Calculated properties

cubic spinel cadmium chromite / r2SCAN+U / mean atoms-in-molecules (AIM) charge on Cd: 1.28 e / mean atoms-in-molecules (AIM) charge on Cr: 1.86 e / mean atoms-in-molecules (AIM) charge on O: -1.25 e
Ba2As3 (P21/c) / r2SCAN+rVV10 / mean atoms-in-molecules (AIM) charge on Ba: 1.31 e / mean atoms-in-molecules (AIM) charge on As: -0.87 e
AgTi4Se8 (R-3m) / r²SCAN / mean atoms-in-molecules (AIM) charge on Ag: 0.49 e / mean atoms-in-molecules (AIM) charge on Ti: 1.70 e / mean atoms-in-molecules (AIM) charge on Se: -0.91 e
TiCu2Zn (P4/mmm) / r²SCAN / mean atoms-in-molecules (AIM) charge on Ti: 1.19 e / mean atoms-in-molecules (AIM) charge on Cu: -0.66 e / mean atoms-in-molecules (AIM) charge on Zn: 0.13 e
NpBrCl2 (Cc) / r2SCAN+U / mean atoms-in-molecules (AIM) charge on Np: 2.09 e / mean atoms-in-molecules (AIM) charge on Br: -0.66 e / mean atoms-in-molecules (AIM) charge on Cl: -0.71 e
germanium monosulfide (P4/m) / r2SCAN+rVV10 / mean atoms-in-molecules (AIM) charge on Ge: 0.84 e / mean atoms-in-molecules (AIM) charge on S: -0.84 e
HfZrNi2Sn2 (Pm) / r²SCAN / mean atoms-in-molecules (AIM) charge on Hf: 1.60 e / mean atoms-in-molecules (AIM) charge on Zr: 1.56 e / mean atoms-in-molecules (AIM) charge on Ni: -1.17 e / mean atoms-in-molecules (AIM) charge on Sn: -0.40 e
KPrP4O12 (P21) / r²SCAN / mean atoms-in-molecules (AIM) charge on K: 0.90 e / mean atoms-in-molecules (AIM) charge on Pr: 2.43 e / mean atoms-in-molecules (AIM) charge on P: 3.88 e / mean atoms-in-molecules (AIM) charge on O: -1.57 e
C10H10N2NaO4ReS2 (P-1) / r2SCAN+rVV10 / mean atoms-in-molecules (AIM) charge on S: -0.34 e
Pr3Rh4Pb13 (Pm-3n) / r²SCAN / mean atoms-in-molecules (AIM) charge on Pr: 1.49 e / mean atoms-in-molecules (AIM) charge on Rh: -0.74 e / mean atoms-in-molecules (AIM) charge on Pb: -0.12 e
YRhBi (F-43m) / r²SCAN / mean atoms-in-molecules (AIM) charge on Y: 1.69 e / mean atoms-in-molecules (AIM) charge on Rh: -1.24 e / mean atoms-in-molecules (AIM) charge on Bi: -0.45 e
C16H8Cl3Cu2N4S4Se4 (P-1) / r2SCAN+rVV10 / mean atoms-in-molecules (AIM) charge on Cl: -0.69 e
Ni3Pd3Pt2 (Immm) / r²SCAN / mean atoms-in-molecules (AIM) charge on Ni: 0.35 e / mean atoms-in-molecules (AIM) charge on Pd: -0.16 e / mean atoms-in-molecules (AIM) charge on Pt: -0.28 e
La3InC (Pm-3m) / r²SCAN / mean atoms-in-molecules (AIM) charge on La: 1.33 e / mean atoms-in-molecules (AIM) charge on In: -1.98 e / mean atoms-in-molecules (AIM) charge on C: -2.00 e
HfTiBiP (P-3m1) / r²SCAN / mean atoms-in-molecules (AIM) charge on Hf: 1.58 e / mean atoms-in-molecules (AIM) charge on Ti: 1.38 e / mean atoms-in-molecules (AIM) charge on Bi: -1.06 e / mean atoms-in-molecules (AIM) charge on P: -1.91 e
Ba3WN4 (Pmn21) / r²SCAN / mean atoms-in-molecules (AIM) charge on Ba: 1.41 e / mean atoms-in-molecules (AIM) charge on W: 2.35 e / mean atoms-in-molecules (AIM) charge on N: -1.65 e
Sr2Zn2In (Cmmm) / r²SCAN / mean atoms-in-molecules (AIM) charge on Sr: 1.30 e / mean atoms-in-molecules (AIM) charge on Zn: -0.71 e / mean atoms-in-molecules (AIM) charge on In: -1.19 e
ScInAl2 (P4/mmm) / r²SCAN / mean atoms-in-molecules (AIM) charge on Sc: 1.31 e / mean atoms-in-molecules (AIM) charge on In: -0.92 e / mean atoms-in-molecules (AIM) charge on Al: -0.19 e
Y2Ni2Pd (Immm) / r²SCAN / mean atoms-in-molecules (AIM) charge on Y: 1.60 e / mean atoms-in-molecules (AIM) charge on Ni: -0.99 e / mean atoms-in-molecules (AIM) charge on Pd: -1.22 e
Cs2TiSeS2 (Cmcm) / r2SCAN+rVV10 / mean atoms-in-molecules (AIM) charge on Cs: 0.80 e / mean atoms-in-molecules (AIM) charge on Ti: 1.80 e / mean atoms-in-molecules (AIM) charge on Se: -1.12 e / mean atoms-in-molecules (AIM) charge on S: -1.14 e
Nb3Mo2Ir (Cmmm) / r²SCAN / mean atoms-in-molecules (AIM) charge on Nb: 0.90 e / mean atoms-in-molecules (AIM) charge on Mo: -0.49 e / mean atoms-in-molecules (AIM) charge on Ir: -1.71 e
hexagonal Rb3Bi (P63/mmc) / r2SCAN+rVV10 / mean atoms-in-molecules (AIM) charge on Rb: 0.66 e / mean atoms-in-molecules (AIM) charge on Bi: -1.99 e
Ba3Zn4Ge4 (Immm) / r²SCAN / mean atoms-in-molecules (AIM) charge on Ba: 1.23 e / mean atoms-in-molecules (AIM) charge on Zn: 0.00 e / mean atoms-in-molecules (AIM) charge on Ge: -0.93 e
TiPt5Al (P4/mmm) / r²SCAN / mean atoms-in-molecules (AIM) charge on Ti: 1.71 e / mean atoms-in-molecules (AIM) charge on Pt: -0.79 e / mean atoms-in-molecules (AIM) charge on Al: 2.21 e
SrY2PtO6 (P21/c) / r²SCAN / mean atoms-in-molecules (AIM) charge on Sr: 1.58 e / mean atoms-in-molecules (AIM) charge on Y: 2.22 e / mean atoms-in-molecules (AIM) charge on Pt: 1.57 e / mean atoms-in-molecules (AIM) charge on O: -1.27 e
Na2Ti(OH)6 (R-3) / r2SCAN+rVV10 / mean atoms-in-molecules (AIM) charge on Na: 0.88 e / mean atoms-in-molecules (AIM) charge on Ti: 2.41 e / mean atoms-in-molecules (AIM) charge on O: -1.27 e / mean atoms-in-molecules (AIM) charge on H: 0.58 e
Sr2CoZnN (P4/mmm) / r²SCAN / mean atoms-in-molecules (AIM) charge on Sr: 1.29 e / mean atoms-in-molecules (AIM) charge on Co: 0.03 e / mean atoms-in-molecules (AIM) charge on Zn: -1.07 e / mean atoms-in-molecules (AIM) charge on N: -1.54 e
MgTa2O6 (P321) / r²SCAN / mean atoms-in-molecules (AIM) charge on Mg: 1.76 e / mean atoms-in-molecules (AIM) charge on Ta: 3.05 e / mean atoms-in-molecules (AIM) charge on O: -1.31 e
Cs3AuTe (P21/m) / r2SCAN+rVV10 / mean atoms-in-molecules (AIM) charge on Cs: 0.73 e / mean atoms-in-molecules (AIM) charge on Au: -0.75 e / mean atoms-in-molecules (AIM) charge on Te: -1.43 e
C14H15N3O4 (P-1) / r2SCAN+rVV10 / mean atoms-in-molecules (AIM) charge on C: 0.34 e / mean atoms-in-molecules (AIM) charge on H: 0.21 e / mean atoms-in-molecules (AIM) charge on O: -1.22 e / mean atoms-in-molecules (AIM) charge on N: -1.01 e
SrPt3Sn2 (P6/mmm) / r²SCAN / mean atoms-in-molecules (AIM) charge on Sr: 1.47 e / mean atoms-in-molecules (AIM) charge on Pt: -0.93 e / mean atoms-in-molecules (AIM) charge on Sn: 0.67 e
NiCu3 (R-3m) / r²SCAN / mean atoms-in-molecules (AIM) charge on Ni: -0.08 e / mean atoms-in-molecules (AIM) charge on Cu: 0.03 e